First-principles data

| crystal | space group | case | functional | remark | formation enthalpy [eV] |
|---|---|---|---|---|---|
| Zn2Mg2CsAs3 | P-4m2 | neutral Mg vacancy defect (VMg), 32-atom supercell, elemental reference states | r²SCAN | - | 2.82 |
| CdBeSSe | P3m1 | neutral Be vacancy defect (VBe), 36-atom supercell, elemental reference states | r²SCAN | - | 2.28 |
| Ga4Au3IrLa2 | P-4m2 | neutral Au vacancy defect (VAu) (5-fold site), 30-atom supercell, elemental reference states | HSE | doubtful: it includes the strain energy of another functional's geometry | 1.84 |
| InTa3 | Pm-3n | neutral Ta on the In site (TaIn), 32-atom supercell, Ta-rich conditions | rev-vdW-DF2 | doubtful: it includes the strain energy of another functional's geometry | -0.82 |
| Sc4Mg5 | I4/mmm | neutral Mg vacancy defect (VMg) (next to 8 Mg and 4 Sc), 27-atom supercell, Sc-rich conditions | r2SCAN+rVV10 | - | 1.00 |
| TcNiBr6 | P-31m | neutral Br self-interstitial (Br_{i}), 24-atom supercell, elemental reference states | rev-vdW-DF2 | - | 1.03 |
| Al5PdY3 | P31m | neutral Al vacancy defect (VAl) (6-fold site), 27-atom supercell, elemental reference states | r²SCAN | - | 2.53 |
| RuNb2Si2 | C2/m | neutral interstitial H (H_{i}), 30-atom supercell, elemental reference states | r²SCAN | - | -0.30 |
| TiZr4Hf3N8 | Cm | neutral Hf vacancy defect (VHf) (site 3 of 3), 48-atom supercell, elemental reference states | GGA-PBEsol | - | 2.82 |
| CuTi3 | P4/mmm | neutral Ti vacancy defect (VTi) (next to 4 Cu and 8 Ti), 32-atom supercell, Cu-rich conditions | HSE | doubtful: it includes the strain energy of another functional's geometry | 2.38 |
| Ti4La3CaO12 | Pm | neutral O vacancy defect (VO) (site 6 of 8), 40-atom supercell, elemental reference states | r²SCAN | - | 6.50 |
| Cr2WTa | P4/mmm | neutral Cr vacancy defect (VCr), 32-atom supercell, elemental reference states | GGA-PBEsol | - | 2.76 |
| GaHf3N | Cmcm | neutral Hf self-interstitial (Hf_{i}), 30-atom supercell, elemental reference states | r²SCAN | - | 6.62 |
| Fe2La2GeSi | P4mm | neutral Fe on the Ge site (FeGe), 24-atom supercell, elemental reference states | SOGGA | doubtful: it includes the strain energy of another functional's geometry | 4.90 |
| Zn5ScMg4 | P4/mmm | neutral Zn vacancy defect (VZn) (site 2 of 3), 40-atom supercell, elemental reference states | r²SCAN | - | 1.09 |
| Sn5TeSe5 | P-1 | neutral Se-on-Sn antisite (site 1 of 3), 33-atom cell, from the pure elements | GGA-PBEsol | - | 0.97 |